First-principles data

## reconstructed amorphous InGaZnO4 with OH, plus 5.2 HF per nm², recoil ejection of ZnF from the surface, kick along the outward normal to the group ZnF as a whole with ligands that it shared with its neighbours, which has 3 Zn-O, 1 Zn-F and 1 F-Zn bonds to the surface and whose Zn lies 3.80 Å below the highest atom, 1.16 nm² cell at 0 K
r2SCAN molecular dynamics results
remark: not checked against measurements; may be off, as the trajectory didn't conserve energy well; it passes close to another atom; a learned potential made the glass; the threshold for a recoil of one of its atoms alone could be quite different
Eth (Zn ejected as ZnF2(OH2)): 10.7 eV

## pristine (-111) facet of m-HfO2, recoil ejection of O from the surface, kick 50° from the outward normal at a random open azimuth to the O atom, which has 2 O-Hf bonds to the surface and is outermost, 1.31 nm² cell at 0 K
r2SCAN molecular dynamics results
remark: not checked against measurements; a weaker kick sends it skimming sideways, and might free it in the end
Eth for recoil ejection: 16.1 eV
threshold recoil energy / frozen-atom removal energy: 1.63

## N/Cu(111) at a coverage of 6.1 atoms/nm², recoil ejection of CuN from the surface, kick along the outward normal to the group CuN as a whole with ligands that it shared with its neighbours, which has 5 Cu-Cu, 1 Cu-N and 3 N-Cu bonds to the surface and whose Cu is outermost, 0.66 nm² cell at 0 K
r2SCAN molecular dynamics results
remark: this method missed its lab check on differences between elements' cohesive energies; the threshold for a recoil of one of its atoms alone could be quite different
threshold recoil energy (at which the Cu leaves as Cu): 8.23 eV

## Si0.5Ge0.5(100)-2×1:H (one per dimer atom) + O (0.8 per nm²), recoil ejection of SiH from the surface, kick along the outward normal to the group SiH as a whole, which has 1 Si-Si, 1 Si-Ge and 1 Si-O bonds to the surface and whose Si lies 1.38 Å below the highest atom, 1.22 nm² cell at 0 K
r2SCAN molecular dynamics results
remark: not checked against measurements
Eth for recoil ejection: 11.5 eV
threshold recoil energy / frozen-atom removal energy: 1.40

## F/Al(111) at a coverage of 7.3 atoms/nm², recoil ejection of AlF from the surface, kick along the outward normal to the group AlF as a whole with ligands that it shared with its neighbours, which has 7 Al-Al and 1 F-Al bonds to the surface and whose Al lies 4.69 Å below the highest atom, 0.83 nm² cell at 0 K
r2SCAN molecular dynamics results
remark: this method missed its lab check on differences between elements' cohesive energies; the threshold for a recoil of one of its atoms alone could be quite different
Eth for recoil ejection: 5.22 eV
threshold recoil energy / frozen-atom removal energy: 1.25

## monolayer MoS2 containing Cl_S substitutional defects at 2.9 nm⁻², recoil ejection of MoCl2 from the surface, kick along the outward normal to the group MoCl2 as a whole with ligands that it shared with its neighbours, which has 4 Mo-S and 4 Cl-Mo bonds to the surface and whose Mo lies 1.90 Å below the highest atom, 1.40 nm² cell at 0 K
r2SCAN molecular dynamics results
remark: not checked against measurements; it probably has to squeeze past another atom; the threshold for a recoil of one of its atoms alone could be quite different
Eth for recoil ejection: 12.8 eV
threshold recoil energy / frozen-atom removal energy: 1.30